{"compound": "ordered CdS0.5Te0.5", "space_group": "Cm", "system": "(010) plane strained biaxially by +3%", "method": "r²SCAN", "V/N [Å^3/atom]": 31.0}
{"compound": "ordered InSe0.5S0.5", "space_group": "P-6m2", "system": "(0001) plane strained biaxially by -2%", "method": "r2SCAN+D3(BJ)", "conduction-band effective mass [m₀]": 0.17}
{"compound": "GaB5N6", "space_group": "P-62m", "system": "(11-20) in-plane biaxial strain of -2.4%, no out-of-plane cell relaxation", "method": "HSE06@PBE", "theoretical lowest direct band-gap energy E_dir [eV]": 5.318}
{"compound": "Al5P3As2", "space_group": "I-4m2", "method": "PBE", "K0 [GPa]": 76}
{"compound": "Nb2CrN3", "space_group": "Immm", "method": "LDA", "magnetization M [μB/atom]": 0.40}
{"compound": "yttrium niobate", "space_group": "P4/nbm", "method": "PBEsol", "remark": "doubtful", "harmonic mean of the directional hole effective masses [m₀]": 5.210}
{"compound": "ordered TiS0.5Se1.5", "system": "2D slab, same cell size and shape as Sn2SSe3", "method": "PBE", "valence band maximum below the vacuum level [eV]": 5.84}
{"compound": "MgNi2O3", "space_group": "P-3m1", "system": "(0001) plane strained biaxially by -2%", "method": "PBEsol", "lowest zone-centre optic mode frequency (negative when imaginary) [cm⁻¹]": 165.4}
{"compound": "PbSe", "space_group": "Fm-3m", "system": "on the lattice of BaSe", "method": "PBE", "K0 [GPa]": 15, "lab value": "unstrained PbSe (phase not stated): bulk modulus 54.1 GPa (298 K, adiabatic)"}
{"compound": "zinc oxide", "space_group": "P6_422", "method": "PBE", "crystallographic density Dx [g/cc]": 6.081, "mean NN distance [Å]": 2.035, "length of lattice vector a [Å]": 3.175, "unit cell dimension c [Å]": 7.637, "mean O-site bond distance (CN = 4) [Å]": 2.035, "lab value": "ZnO (P63mc): density 5.61 g/cm³ (theoretical density)"}
{"compound": "Cd3ZnS2Se2", "space_group": "Pm", "system": "-1.5% [010] uniaxial strain", "method": "PBE", "theoretical lowest direct band-gap energy E_dir [eV]": 0.564}
{"compound": "ordered Ga0.5Al0.5N", "space_group": "R-3m", "system": "(0001) plane strained biaxially by +2%", "method": "PBEsol", "length of lattice vector a [Å]": 2.984, "unit cell dimension c [Å]": 14.26, "crystallographic density Dx [g/cc]": 5.651, "mean NN distance [Å]": 2.079, "minimum first-shell distance around N [Å]": 2.065, "maximum first-shell bond length around nitrogen [Å]": 2.121}
{"compound": "stannite-type CZTSe", "method": "LDA", "lowest zone-centre optic mode frequency (negative when imaginary) [cm⁻¹]": 52.93}
{"compound": "TaMoCN", "space_group": "P3m1", "system": "shear strain of +1.2% between the [0001] and [1-100] directions", "method": "PBEsol", "DOS within ~0.2 eV of EF [states/eV per atom]": 0.261, "average electron speed at the Fermi level [10⁵ m/s]": 3.688, "energy difference ΔE with respect to the unstrained lattice [meV per atom]": 1.284, "shear stress component [GPa]": 3.277}
{"compound": "Co2NiGe6", "space_group": "P-3m1", "method": "PBEsol", "V/N [Å^3/atom]": 14.7}
{"compound": "Gd3PtAu2In", "space_group": "Pnma", "method": "PBE+U", "largest local magnetic moment (spin contribution) [μB]": 6.970}
{"compound": "rhenium ditelluride", "space_group": "Pa-3", "method": "LDA", "V/N [Å^3/atom]": 22.0}
{"compound": "MgZn2-type ZrOs2", "system": "(0001) plane strained biaxially by +2.4%", "method": "WC", "DOS within ~0.4 eV of EF [states/eV per atom]": 0.959}
{"compound": "Ti3InN4", "space_group": "Pm-3m", "method": "MACE-MPA-0 (machine-learned potential)", "lowest zone-centre optic mode frequency (negative when imaginary) [cm⁻¹]": 103.8}
{"compound": "ZrSi3C4", "space_group": "P3m1", "method": "GFN1-xTB (tight binding)", "remark": "without LO-TO splitting", "highest phonon wavenumber at q = 0 (without LO–TO splitting) [cm⁻¹]": 817}
{"compound": "GeSi2", "space_group": "P3m1", "method": "PBE", "V/N [Å^3/atom]": 21.5}
{"compound": "barium triselenide", "space_group": "P-42_1m", "system": "(001) plane strained biaxially by +2.25%", "method": "WC", "remark": "without LO-TO splitting", "highest phonon wavenumber at q = 0 (without LO–TO splitting) [cm⁻¹]": 237}
{"compound": "GeHfO4", "space_group": "Cmmm", "system": "-2.4% [001] uniaxial strain", "method": "SevenNet-l3i5 (machine-learned potential)", "lowest zone-centre optic mode frequency (negative when imaginary) [cm⁻¹]": 139.6}
{"compound": "ZnSiN2", "space_group": "P21/c", "method": "PET-MAD-S 1.6 (machine-learned potential)", "remark": "without LO-TO splitting", "highest phonon wavenumber at q = 0 (without LO–TO splitting) [cm⁻¹]": 915}
{"compound": "Co6TiSiGe5", "space_group": "P6mm", "system": "+0.75% uniaxial strain along [0001]", "method": "PBEsol", "mean lateral strain ε_lat [%]": -0.208}
{"compound": "Ca2MnFeSi2", "space_group": "P-4m2", "system": "shear strain of +6.75% between the [001] and [100] directions", "method": "SevenNet-0 (machine-learned potential)", "energy difference ΔE with respect to the unstrained lattice [meV per atom]": 8.472, "shear stress component [GPa]": 2.034}
{"compound": "Sr2MgGe2O7 melilite", "method": "HSE03", "theoretical lowest direct band-gap energy E_dir [eV]": 5.286}
{"compound": "cubic perovskite lead titanate", "system": "starting from the Pm-3m structure", "method": "r²SCAN", "remark": "doubtful: it includes the strain energy of another functional's geometry", "E − E(I4/m) [meV per atom]": 27.79}
{"compound": "NbSn2S6", "space_group": "P-3m1", "method": "LDA (VWN)", "DOS within ~0.2 eV of EF [states/eV per atom]": 0.274}
{"compound": "RuAg", "space_group": "P4/mmm", "method": "PBE", "DOS within ~0.2 eV of EF [states/eV per atom]": 1.348, "average electron speed at the Fermi level [10⁵ m/s]": 3.755, "spin polarization P close to the Fermi level [%]": 5.52}
{"compound": "LiY2ZnIn2", "space_group": "P-6m2", "method": "PET-OMat-S (machine-learned potential)", "Voigt–Reuss–Hill shear modulus [GPa]": 29.23, "E_VRH [GPa]": 73.94, "single-crystal elastic constant C11 [GPa]": 101.5, "single-crystal elastic constant C12 [GPa]": 29.21, "single-crystal elastic constant C13 [GPa]": 39.09, "single-crystal elastic constant C33 [GPa]": 62.26}
{"compound": "Cd2Zn3S4Se", "space_group": "R3m", "method": "HSE06", "theoretical lowest direct band-gap energy E_dir [eV]": 2.345}